DFT results

ZnGeO3 (R-3c); MACE-MPA-0 (machine-learned potential); formation energy per atom -1.51 eV per atom
half-Heusler FeTaSb; DFT-PBEsol; formation energy per atom -0.36 eV per atom
Zr2Ir (I4/mcm); DFT (LDA); formation energy per atom -0.68 eV per atom
Cu2BaS2 (I4/mmm, no. 139); DFT-PBEsol; formation energy per atom -1.01 eV per atom
AlInNSb (R3m, no. 160); DFT-PBE; formation energy per atom 0.02 eV per atom
TiP2 (P6/mmm); DFT-PBE (remark: doubtful: it includes the strain energy of another functional's geometry); formation energy per atom -0.09 eV per atom
KSnAs (P63mc); PET-MAD-S 1.6 (machine-learned potential); formation energy per atom -0.51 eV per atom
La4P3Se (Pm-3m); DFT-PBEsol; formation energy per atom -1.73 eV per atom
Al2LaGe2 (P-3m1, no. 164); DFT-r2SCAN; formation energy per atom -0.55 eV per atom
Al3Ru2 (I4/mmm, no. 139); DFT-PBEsol; formation energy per atom -0.68 eV per atom
Mg2BaP2 (P-3m1, no. 164); DFT-r2SCAN; formation energy per atom -1.13 eV per atom
beryllia (F-43m, no. 216); TPSS; formation energy per atom -2.81 eV per atom; vs experimental value: BeO (bromellite, P63mc): formation enthalpy -145.7 kcal/mol
Zn2CdSSe2 (I-4m2, no. 119); DFT-PBEsol; formation energy per atom -0.65 eV per atom
CdCS3 (R-3c, no. 167); SevenNet-l3i5 (machine-learned potential); formation energy per atom 0.01 eV per atom
MoSiC2 (P63mc, no. 186); DFT-PBEsol; formation energy per atom 0.28 eV per atom
AlPtTi2 (P3m1, no. 156); DFT-PBEsol; formation energy per atom -0.45 eV per atom
In2GaAs3 (I-4m2); DFT-PBE; formation energy per atom -0.26 eV per atom
Mg8SnGe3 (Pm-3m); DFT-PBEsol; formation energy per atom -0.26 eV per atom
AlGaScN3 (P3m1, no. 156); DFT-PBEsol; formation energy per atom -1.17 eV per atom
B1 indium(III) antimonide; DFT-PBEsol; formation energy per atom 0.01 eV per atom; vs experimental value: InSb (cubic, F-43m): formation enthalpy -30.5 kJ/mol (298 K)
AlCuAu2 (I-4m2, no. 119); DFT-PBEsol; formation energy per atom -0.28 eV per atom
MgCaK2F6 (Fm-3m, no. 225); PET-MAD-S 1.6 (machine-learned potential); formation energy per atom -3.66 eV per atom
ordered Cd0.5Zn0.5O (I41/amd, no. 141); DFT-PBEsol; formation energy per atom -1.17 eV per atom
CdTi3N (Pm-3m, no. 221); DFT-PBEsol; formation energy per atom -0.93 eV per atom